DFT results

[r2SCAN+rVV10] Ba2CdZnTe4 (I-42m): V/N = 32.3 Å³/atom
[r2SCAN0] CdPd7BrF15 (No. 146) (remark: the magnetic order is undecided): maximum local magnetic moment = 1.51 Bohr magnetons, saturation magnetic polarisation J_s = 0.07 T, energy advantage of parallel spin alignment over the best alternative arrangement = -28 meV per magnetic atom
[r²SCAN] KAlAs2S5 (No. 1): bulk modulus B = 18 GPa
[HSE06+D3] Cu2AuPS4 (No. 121): V/N = 17.7 Å³/atom
[r²SCAN] ScTi3Sn7SbO16 (No. 4): V/N = 15.7 Å³/atom
[r2SCAN+D4] Pt2GaGeSe8 (No. 12): volumetric mass density = 6.90 g/cm^3, energy relative to the most stable decomposition products = 95 meV atom⁻¹, D(E_F) = 0.29 per eV per atom
[r²SCAN] dipotassium dimolybdate (No. 2): net spin moment = 0.00 Bohr magnetons per atom
[r2SCAN+rVV10] CuTi4Se8 (No. 164): V/N = 20.5 Å³/atom